r2SCAN meta-GGA gives Mg2RuSi2 in C2/m, #12 an absorption cross section per particle volume (C_abs/V) for a small sphere immersed in water, 400 to 700 nm of 15 μm²/μm³ and an absorption cross section per particle volume (C_abs/V) for a small sphere immersed in water, 700 to 1350 nm of 7.3 μm²/μm³. r2SCAN meta-GGA predicts that Ir12In2Si7 in P-6, #174 has a CIELAB lightness of 76, a colour parameter a* of 1, a CIELAB b* of 0.00 and a chroma in the CIE L*a*b* colour space of 1. r2SCAN meta-GGA gives CePt3Al5 in Pnma, #62 a density of electronic states at ε_F of 0.45 per eV per atom. r2SCAN meta-GGA predicts that SrRhAl4 in Pmma, #51 has a mean imaginary dielectric constant ε₂ due to interband transitions at wavelengths of 800 to 2500 nm of 14.